First-principles data

Task: estimate the PBE+D3 result for Cu4SiGeO8 in I-4m2 (remark: doubtful: it includes the strain energy of another functional's geometry).
Answer: energy of formation -1.16 eV/atom

Q: What does PBE give for the (0001) surface of alpha-quartz SiO2 in P3221 (7.3 Å film)?
A: The ionization energy is 8.48 eV.
Experimentally, SiO2 (amorphous) has an ionisation energy of 9.4 eV.

Q: What does LDA give for a CoAg(112̄0) slab in P6̄m2, hexagonal (9.2-Å-thick slab)?
A: The net moment is 0.78 μB/atom.

Q: What does PBEsol give for bcc iron?
A: The density of states within about 0.4 eV of the Fermi level is 0.940 states/eV per atom, the spin polarisation near the Fermi level is 34.02 % and the largest spin moment on one atom is 2.195 μB.
As measured, Fe (Im-3m) has an ordered moment of 2.2 μB (bcc, for Fe, 0 K, neutron diffraction).

Q: What does PBE give for an In₃GaTe₄(100) slab in I4̄2m, tetragonal (12.4-Å-thick slab)?
A: The ionization energy is 4.92 eV.

Task: estimate the LDA result for neutral magnesium on the iodine site in a sheet of magnesium iodide (36-site supercell).
Answer: net spin moment of the cell 1 μB and largest spin moment on one atom 0.248 μB

Task: estimate the HSE06 result for a neutral S-on-W antisite in a sheet of WS2 (36-atom cell).
Answer: electron affinity 4.72 eV

Task: estimate the PBE result for the (010) surface of Ni2GeSi in Pmc21 (17.2 Å film).
Answer: surface energy 1.88 J/m2